Calculated properties

crystal, symmetry, case, method, cell volume per atom [Å³/atom]
C₁₂H₄P₂Se₂, P-1, under an applied pressure of 2 GPa, r2SCAN+D3(BJ), 12.7